Simulation summary

monoclinic Ti(SO4)2·2H2O (P21/c)
functional: r2SCAN+rVV10
magnitude of the S quadrupole coupling constant: 8.05 MHz
maximum sulfur nuclear quadrupole resonance (NQR) frequency: 4.24 MHz

monoclinic In2MgPd8 (C2/m)
functional: DFT (r2SCAN)
magnitude of the In quadrupole coupling constant: 87.7 MHz
maximum indium nuclear quadrupole resonance (NQR) frequency: 14.4 MHz

orthorhombic LiCm2HO3 (Immm)
functional: DFT (r2SCAN)
magnitude of the H quadrupole coupling constant: 0.019 MHz
maximum hydrogen nuclear quadrupole resonance (NQR) frequency: 0.015 MHz

orthorhombic BrCl2Ru (Ama2)
functional: r2SCAN+rVV10
magnitude of the Br quadrupole coupling constant: 292 MHz
maximum bromine nuclear quadrupole resonance (NQR) frequency: 148 MHz

monoclinic F3Nb2O2 (C2/c)
functional: DFT (r2SCAN)
magnitude of the O quadrupole coupling constant: 0.887 MHz
maximum oxygen nuclear quadrupole resonance (NQR) frequency: 0.256 MHz

hexagonal B2Bi2Rh6Sn3 (P-62m)
functional: DFT (r2SCAN)
magnitude of the Bi quadrupole coupling constant: 384 MHz
maximum bismuth nuclear quadrupole resonance (NQR) frequency: 64.0 MHz

hexagonal As3Ca3Sr2 (P63/mcm)
functional: r2SCAN+rVV10
magnitude of the Ca quadrupole coupling constant: 3.82 MHz
maximum calcium nuclear quadrupole resonance (NQR) frequency: 0.773 MHz
V_zz(As): 4.85 ×10²¹ V/m²
As-site field-gradient asymmetry parameter: 0.53
magnitude of the As quadrupole coupling constant: 36.5 MHz
maximum arsenic nuclear quadrupole resonance (NQR) frequency: 19.1 MHz

monoclinic Ca3Hf2N6Ta (C2/m)
functional: DFT (r2SCAN)
magnitude of the Ta quadrupole coupling constant: 729 MHz
maximum tantalum nuclear quadrupole resonance (NQR) frequency: 156 MHz

YRh2In (P4/mmm)
functional: DFT (r2SCAN)
magnitude of the In quadrupole coupling constant: 82.0 MHz
maximum indium nuclear quadrupole resonance (NQR) frequency: 13.7 MHz

rhombohedral ordered Sr0.75Ca0.25Si2 (R32)
functional: DFT (r2SCAN)
magnitude of the Ca quadrupole coupling constant: 1.67 MHz
maximum calcium nuclear quadrupole resonance (NQR) frequency: 0.359 MHz

orthorhombic ruthenium monoboride (Immm)
functional: DFT (r2SCAN)
magnitude of the B quadrupole coupling constant: 0.441 MHz
maximum boron nuclear quadrupole resonance (NQR) frequency: 0.222 MHz

orthorhombic Se4Sr2Zr (Pbam)
functional: r2SCAN+rVV10
magnitude of the Zr quadrupole coupling constant: 36.0 MHz
maximum zirconium nuclear quadrupole resonance (NQR) frequency: 10.7 MHz

trigonal BaCaCdCl6 (P-31c)
functional: r2SCAN+rVV10
magnitude of the Cl quadrupole coupling constant: 11.1 MHz
maximum chlorine nuclear quadrupole resonance (NQR) frequency: 6.19 MHz

monoclinic Be2CoF6 (C2/c)
functional: r2SCAN+U
magnitude of the Co quadrupole coupling constant: 88.5 MHz
maximum cobalt nuclear quadrupole resonance (NQR) frequency: 18.3 MHz

monoclinic Cs2Ru(NO)Cl5·2H2O (P21/c)
functional: DFT (r2SCAN)
magnitude of the N quadrupole coupling constant: 1.35 MHz
maximum nitrogen nuclear quadrupole resonance (NQR) frequency: 1.08 MHz

HfCrGe (P-62m)
functional: DFT (r2SCAN)
magnitude of the Cr quadrupole coupling constant: 2.27 MHz
maximum chromium nuclear quadrupole resonance (NQR) frequency: 1.13 MHz

tetragonal NbZn (P4/mmm)
functional: DFT (r2SCAN)
magnitude of the Zn quadrupole coupling constant: 14.2 MHz
maximum zinc nuclear quadrupole resonance (NQR) frequency: 4.25 MHz

trigonal Ca2Ga6Pt (P-3m1)
functional: DFT (r2SCAN)
magnitude of the Ga quadrupole coupling constant: 23.3 MHz
maximum gallium nuclear quadrupole resonance (NQR) frequency: 11.9 MHz

hexagonal Ir2La3Mg3Pt (P-62m)
functional: DFT (r2SCAN)
magnitude of the Mg quadrupole coupling constant: 3.56 MHz
maximum magnesium nuclear quadrupole resonance (NQR) frequency: 1.00 MHz

orthorhombic Cu10InSr (Pmmm)
functional: DFT (r2SCAN)
magnitude of the In quadrupole coupling constant: 260 MHz
maximum indium nuclear quadrupole resonance (NQR) frequency: 43.2 MHz

monoclinic As2GeLa6Te3 (C2/m)
functional: r2SCAN+rVV10
magnitude of the As quadrupole coupling constant: 8.04 MHz
maximum arsenic nuclear quadrupole resonance (NQR) frequency: 4.12 MHz

tetragonal Ag3InSr2Zn4 (P-4m2)
functional: DFT (r2SCAN)
magnitude of the In quadrupole coupling constant: 114 MHz
maximum indium nuclear quadrupole resonance (NQR) frequency: 19.0 MHz

Zr2MnRu5B2 (P4/mbm)
functional: DFT (r2SCAN)
magnitude of the Mn quadrupole coupling constant: 2.94 MHz
maximum manganese nuclear quadrupole resonance (NQR) frequency: 0.882 MHz
V_zz(B): 0.13 ×10²¹ V/m²
B-site field-gradient asymmetry parameter: 0.19
magnitude of the B quadrupole coupling constant: 0.123 MHz
maximum boron nuclear quadrupole resonance (NQR) frequency: 0.062 MHz

tetragonal Cu2PtSc (I4/mmm)
functional: DFT (r2SCAN)
magnitude of the Cu quadrupole coupling constant: 7.11 MHz
maximum copper nuclear quadrupole resonance (NQR) frequency: 3.56 MHz

brannerite-type manganese metavanadate
functional: r2SCAN+U
magnitude of the V quadrupole coupling constant: 6.48 MHz
maximum vanadium nuclear quadrupole resonance (NQR) frequency: 1.37 MHz

monoclinic As2CuO7Zn (P21/c)
functional: r2SCAN+U
magnitude of the Zn quadrupole coupling constant: 13.2 MHz
maximum zinc nuclear quadrupole resonance (NQR) frequency: 3.89 MHz

hexagonal Cu3Ni2Sr (P6/mmm)
functional: DFT (r2SCAN)
magnitude of the Ni quadrupole coupling constant: 6.89 MHz
maximum nickel nuclear quadrupole resonance (NQR) frequency: 3.44 MHz
V_zz(Cu): 4.93 ×10²¹ V/m²
Cu-site field-gradient asymmetry parameter: 0.62
magnitude of the Cu quadrupole coupling constant: 26.2 MHz
maximum copper nuclear quadrupole resonance (NQR) frequency: 13.9 MHz

C12H10BrNO (P-1)
functional: r2SCAN+rVV10
magnitude of the N quadrupole coupling constant: 3.79 MHz
maximum nitrogen nuclear quadrupole resonance (NQR) frequency: 3.00 MHz
V_zz(Br): 74.1 ×10²¹ V/m²
Br-site field-gradient asymmetry parameter: 0.05
magnitude of the Br quadrupole coupling constant: 553 MHz
maximum bromine nuclear quadrupole resonance (NQR) frequency: 277 MHz

TiVMo4 (C2/m)
functional: DFT (r2SCAN)
magnitude of the V quadrupole coupling constant: 0.581 MHz
maximum vanadium nuclear quadrupole resonance (NQR) frequency: 0.120 MHz

hexagonal Al3FeGe2Zr3 (P-62m)
functional: DFT (r2SCAN)
magnitude of the Ge quadrupole coupling constant: 23.6 MHz
maximum germanium nuclear quadrupole resonance (NQR) frequency: 3.94 MHz

SrPdIn4 (Cmcm)
functional: DFT (r2SCAN)
magnitude of the Pd quadrupole coupling constant: 18.0 MHz
maximum palladium nuclear quadrupole resonance (NQR) frequency: 4.86 MHz

tetragonal F5MnRb2 (P4/mmm)
functional: r2SCAN+U
magnitude of the Mn quadrupole coupling constant: 53.0 MHz
maximum manganese nuclear quadrupole resonance (NQR) frequency: 15.9 MHz